Computed values

Within rev-vdW-DF2, the band of the Si-C stretch of CH3 bonded to Si (mixed with the wag of SiH2 bonded to C and Ge; one mode per cell) at the reacting site after the step SiH3CH3(g) → SiH2CH3* + H* (at neighbouring atoms of two dimers in one row (bare Si and bare Ge)) on clean (2 × 1) Si(001) surface (simulation cell of 2.4 nm²) (remark: not checked against measurements; the product may have lower forms) is found to have an infrared intensity (per cell, field normal to the surface) of 7.6 km/mol.
Within PBEsol, the band of the symmetric C-H stretch of CH3 bonded to N (2 modes per cell) at the reacting site after the step O-Hf(C5H5)(NMe2)2* → O-HfH(C5H5)(NMe2)* + MeN=CH2 (earlier: HfCp(NMe2)3 binds at O-H and loses NMe2 as HNMe2) on hydroxylated (101) face of α-cristobalite SiO$_2$ with 4.9 OH nm⁻² present as single silanols (simulation cell of 1.6 nm²) (remark: not checked against measurements; the product may have lower forms) is found to have an infrared intensity (per cell, field normal to the surface) of 34 km/mol.
Within PBEsol, the band of the scissor of OH2 bonded to Ga (the lower in wavenumber of 2 such; 2 modes per cell) on OH/H$_2$O-terminated GaN(0001) (3:1 ratio, all surface Ga atoms capped) (simulation cell of 1.0 nm²) (remark: not checked against measurements; the slab has an unscreened polarization field; rough, from few k-points) is found to have an infrared intensity (per cell, summed over both in-plane directions) of 63 km/mol.
Within PBEsol, the band of the Si-N stretch of NH bonded to Hf and Si (mixed with the motion of the slab's own bonds; one mode per cell) at the reacting site after the step N-H* + Hf(NMe2)4 → N-Hf(NMe2)3* + HNMe2 on β-Si3N4(0001) with 6.0 NH2 and 6.0 NH per nm² (1.5 nm² cell) (remark: not checked against measurements; the product may have lower forms) is found to have an infrared intensity (per cell, field normal to the surface) of 71 km/mol.
The band of the antisymmetric C-H stretch of CH3 bonded to three Ru (one mode per cell) at the reacting site before the step Me* + H* → CH4 (earlier: CH4 dissociates at a bond to H) on bare Ru(0001) (1.0 nm² cell) was studied in r²SCAN+rVV10 (remark: not checked against measurements), where its infrared intensity (per cell, field normal to the surface) equals 0.0 km/mol.
Within r²SCAN+rVV10, the band of the scissor of NH2 bonded to Al and Hf (one mode per cell) at the reacting site after the step N-H* + Hf(NMe2)4 → N-Hf(NMe2)3* + HNMe2 on AlN(10-10), with one NH2 on each top Al and one H on each top N (0.9 nm² cell) (remark: not checked against measurements; noisy force constants; the product may have lower forms) is found to have an infrared intensity (per cell, field normal to the surface) of 2.1 km/mol.
Within rev-vdW-DF2, the band of the bend of OH bonded to Hf (one mode per cell) at the reacting site before the step O-H* + SiMe2(NMe2)2 → O-SiMe2(NMe2)* + HNMe2 on hydroxylated m-HfO$_2$($\bar{1}$11) with 2.3 terminal and 2.3 bridging OH groups per nm² (simulation cell of 1.3 nm²) (remark: not checked against measurements) is found to have an infrared intensity (per cell, field normal to the surface) of 23 km/mol.
Within rev-vdW-DF2, the band of the bend of OH bonded to two Zr (the lower in wavenumber of 2 such; 3 modes per cell) on hydroxylated monoclinic ZrO$_2$($\bar{1}$11) slab carrying 4.5 bridging OH groups per square nanometer (simulation cell of 1.3 nm²) (remark: not checked against measurements) is found to have an infrared intensity (per cell, field normal to the surface) of 100 km/mol.
The band of the O-H stretch of OH bonded to two Al (the lower in wavenumber of 2 such; 2 modes per cell) at the reacting site before the step O-H* + Hf(MeCp)2Me(OMe) → O-Hf(MeCp)2(OMe)* + CH4 on α-Al$_2$O$_3$(0001) (hydroxylated, bridging OH: 15.3 nm⁻²) (simulation cell of 1.4 nm²) was studied in rev-vdW-DF2 (remark: not checked against measurements), where its infrared intensity (per cell, field normal to the surface) equals 13 km/mol.
The band of the rock of CH3 bonded to C (mixed with the rock of CH3 bonded to N; the highest in wavenumber of 3 such; 4 modes per cell) at the reacting site after the step O-H* + Hf(NEtMe)4 → O-Hf(NEtMe)3* + HNEtMe on fully passivated Ge(100)-2×1 with one OH on each dimer atom along one side of the row and one H on each along the other (simulation cell of 1.3 nm²) was studied in PBEsol (remark: not checked against measurements; the product may have lower forms; rough, from few k-points), where its infrared intensity (per cell, summed over both in-plane directions) equals 29 km/mol.
Within rev-vdW-DF2, the band of the O-H stretch of hydrogen-bonded OH bonded to two Ga (the highest in wavenumber of 4 such; 2 modes per cell) on hydroxylated β-Ga2O3(010), with 5.8 terminal OH and 5.8 bridging OH per nm² (1.4 nm² cell) (remark: not checked against measurements) is found to have an infrared intensity (per cell, field normal to the surface) of 64 km/mol.
The band of the twist of CH2 bonded to C and S (mixed with the rock of CH3 bonded to C; the lower in wavenumber of 2 such; one mode per cell) at the reacting site after the step EtSH → SEt* + H* (EtSH dissociates at a bond to H) on clean Co(0001) surface (simulation cell of 0.8 nm²) was studied in r²SCAN+rVV10 (remark: not checked against measurements; the product may have lower forms), where its infrared intensity (per cell, field normal to the surface) equals 0.0 km/mol.